Computed values

Q: What does r2SCAN+rVV10 give for the NiAuBi₂(10-11) surface (P-3m1, no. 164) (no spin)?
A: The WF is 4.42 eV.

Task: estimate the DFT (r2SCAN) result for the FeNi₄Pt₄(110) surface (I4/mmm, no. 139).
Answer: WF 5.18 eV

Task: estimate the r2SCAN+rVV10 result for the (130) surface of CaBi2 (Cmcm).
Answer: WF 3.70 eV

Q: What does DFT (r2SCAN) give for the (010) surface of ScMg2Pt (Cmcm)?
A: The WF is 3.06 eV.